Computed values

LDA gives a (100) film of germanium telluride (~12 Å thick, outermost Ge replaced by Sn) a conduction band minimum below the vacuum level of 3.8 eV.
LDA predicts that the (100) surface of orthorhombic MgGeN2 in Pna21 (5.5 Å film) has a conduction band minimum below the vacuum level of 3.7 eV.
PBE0@PBE gives the (11-20) surface of BaHfS3 in P3m1 (4.4 Å film) a conduction band minimum below the vacuum level of 1.8 eV.
RPBE+D3 gives a (010) film of GaAl2P3 (≈12-Å-thick layer, film plane {110} in the underlying cubic frame, outermost P exchanged for As) a conduction band minimum below the vacuum level of 4.1 eV.
PBEsol+U predicts that the (111) facet of cuprite (cuprous oxide) (d_slab = 9.8 Å) has a conduction band minimum below the vacuum level of 4.4 eV. In the lab, Cu2O (cuprite, Pn-3m) shows an electron affinity of 3.1 eV (300 K, approximate value).
PBE+D4 predicts that the (110) facet of B2 potassium chloride in Pm-3m (d_slab = 10.9 Å) has a conduction band minimum below the vacuum level of 1.2 eV. As measured, KCl (Fm-3m) has an electron affinity of 0.4 eV.
r2SCAN+D3(BJ) gives the (100) surface of Ga3PAs2 in I-4m2 (4.0 Å film) a conduction band minimum below the vacuum level of 3.6 eV.
HSE06@PBE gives the (0001) facet of β-silicon nitride (d_slab = 7.3 Å) a conduction band minimum below the vacuum level of 3.3 eV. Experiment gives Si3N4 (amorphous) an electron affinity of 2.1 eV.
PBEsol gives a sheet of hafnium nitride bromide a conduction band minimum below the vacuum level of 4.2 eV.
PBEsol predicts that the (10-10) facet of mercury sulfide in P6_3mc (d_slab = 3.6 Å) has a conduction band minimum below the vacuum level of 4.3 eV.
HSE06 predicts that the (010) facet of SnGeSb2Te5 in Cm (d_slab = 6.2 Å) has a conduction band minimum below the vacuum level of 3.8 eV.
PBEsol gives the (001) facet of HZO in P2_1/c (d_slab = 5.4 Å) a conduction band minimum below the vacuum level of 3.2 eV.
PBE predicts that the (11-20) facet of KAgIn2Se2 in P-3m1 (d_slab = 4.1 Å) has a conduction band minimum below the vacuum level of 3.4 eV.
PBE0@PBE gives the (110) facet of 3C-aluminum nitride (d_slab = 15.6 Å) a conduction band minimum below the vacuum level of 2.3 eV. Experimentally, AlN (P63mc) has an electron affinity of 1.9 eV.
r2SCAN gives the (001) surface of TaMoO4 in P21/c (9.9 Å film) (remark: doubtful: the cells may differ in a second way, such as a distortion that only some of them made, so their differences needn't come from the stated change) a conduction band minimum below the vacuum level of 5.2 eV.
HSEsol predicts that a (100) film of Al3N2As (about 10 Å thick (on the ordered crystal's own axes), with Sb for the outermost As) has a conduction band minimum below the vacuum level of 3.7 eV.